Calculated properties

Hf2SnS4Se2 [Cm, #8] by HSE06+D3(BJ) → theoretical smallest direct gap 1.403 eV, hole eff. mass (directional harmonic avg.) 0.529 m_0, shear modulus (VRH average) 25.94 GPa, E_Hill 64.38 GPa, Poisson's ratio from the Hill-averaged bulk and shear moduli 0.241
Ga2AlN2P [P3m1, #156], (11-20)-plane biaxial strain: +1% by PBEsol → room-temperature resistivity 41.2 uOhm cm
CsLaIn2I6 [R3, #146], +1.6% biaxial strain parallel to (0001), zero out-of-plane strain by PBEsol → strain energy per atom 1.853 meV per atom, average of the two in-plane principal stresses (tension taken as positive) 0.371 GPa
Mo6B2Ge [P312, #149] by PBEsol → v_L (polycrystal) 5.669 km s⁻¹, polycrystalline transverse sound velocity 2.856 km s⁻¹, elastic-constant Debye temperature T_D 389.6 K